Computed values

orthorhombic SnFeZnO4 (Imma, no. 74) | r2SCAN+U | linear pressure coefficient of Eg 18.3 meV/GPa | calculated band gap volume deformation potential -2.89 eV | calculated derivative of the smallest direct gap with respect to ln V -2.79 eV | slope of ln(magnetic moment) vs. ln(volume) 0.07 | bulk modulus of elasticity 158 GPa
monoclinic Pb9K4 (P21/m, no. 11) | r2SCAN meta-GGA | average atomic basin volume of potassium from Bader analysis 26.3 Å3 | average atomic basin volume of lead from Bader analysis 45.3 Å3
tetragonal PtPdSrGe2 (I-4m2, no. 119) | r2SCAN meta-GGA | ε2 at 0.5 eV excluding the intraband (Drude) term 55 | ε2 at 0.75 eV excluding the intraband (Drude) term 32 | ε2 at 1 eV excluding the intraband (Drude) term 19 | ε2 at 1.25 eV excluding the intraband (Drude) term 12 | ε2 at 1.5 eV excluding the intraband (Drude) term 9.2 | ε2 at 2 eV excluding the intraband (Drude) term 9.3
tetragonal AuRh5La8 (I-4, no. 82) | r2SCAN meta-GGA | C16 -1.2 GPa
tetragonal Al2MgTe4 (P-42m, no. 111) | r2SCAN+rVV10 | volume per atom 32.0 Å3/atom
trigonal Ta2Ba4O9 (P-3c1, no. 165) | r2SCAN + SOC | valence-band spin splitting 0.00 meV | spin-splitting parameter α of the valence band 0.00 eV Å | magnitude of the conduction-band spin splitting 0.00 meV | k-linear conduction-band spin-splitting coefficient 0.00 eV Å
monoclinic Ga2Ir2Sr2B (C2/m, no. 12) | r2SCAN meta-GGA | ΔHf -0.67 eV per atom
orthorhombic InMg2Sc (Cmcm, no. 63) | r2SCAN meta-GGA | ρλ product along the least favorable axis 26.5 ×10⁻¹⁶ Ω m²